{"formula": "Ca2Pd4AgSb3", "sg": "P-4m2, #115", "xc": "HSE06", "remark": "doubtful", "DOS within ~0.2 eV of EF [states/eV per atom]": 0.332}
{"formula": "FePdN2", "sg": "I-42d, #122", "xc": "r²SCAN", "atomic volume [Å³/atom]": 11.0}
{"formula": "AgLiWO4", "sg": "I-4, #82", "xc": "PBE0", "calculated electronic band gap [eV]": 5.01}
{"formula": "WSSe", "sg": "P3m1, #156", "case": "P3m1 ordering, 20% unlike pairs", "xc": "r2SCAN+rVV10", "remark": "doubtful: it includes the strain energy of another functional's geometry", "relative energy vs. the P3m1 ordering with 13% heteroatomic pairs [meV per atom]": -1.763}
{"formula": "Cs2Rh2NiS4", "sg": "Fmmm, #69", "xc": "r²SCAN", "largest local magnetic moment (spin contribution) [μ_B]": 0.707}
{"formula": "In4B2P5Sb", "sg": "P3m1, #156", "case": "lattice fixed to that of Ga4B2P5Sb", "xc": "r²SCAN", "mean distance to the closest neighbouring atom [angstrom]": 2.186, "average In-site bond length (first coordination sphere) [angstrom]": 2.399}
{"formula": "KFeSe2", "sg": "C2/c, #15", "case": "(001) biaxial strain, ε = +0.75%", "xc": "AM05", "largest local magnetic moment (spin contribution) [μ_B]": 2.970, "experiment": "unstrained KFeSe2 (C2/c): ordered moment 3 μB (for Fe, moment perpendicular to chain)"}
{"formula": "RbAgC2N2", "sg": "R-3m, #166", "xc": "PET-MAD-S 1.6 (machine-learned potential)", "remark": "without LO-TO splitting", "highest optical phonon frequency at Γ [cm-1]": 2147}